GeBiSb3Se7 (space group P3m1), neutral point defect Se_Sb (site 3 of 3), 36-atom supercell
functional: DFT-LDA
remark: doubtful
total magnetization of the cell: 0.001 Bohr magnetons
maximum atom-resolved spin moment: 0.000 Bohr magnetons